Q: What does optB88-vdW//rev-vdW-DF2 give for flake-C13 adsorbed on Ru(10-15) (flake-C13: three fused rings of six bare carbon atoms, around one that they share) (remark: the same calculation in rev-vdW-DF2 missed its lab check)?
A: The formation energy (against CH4(g) and H2(g)) is 18.73 eV.

Task: estimate the optB88-vdW//rev-vdW-DF2 result for TaH3Cp adsorbed on Si-terminated TaSi2(10-12) (remark: the same calculation in rev-vdW-DF2 missed its lab check; the surface itself rearranges).
Answer: formation energy (against Ta(s), CH4(g) and H2(g)) 3.29 eV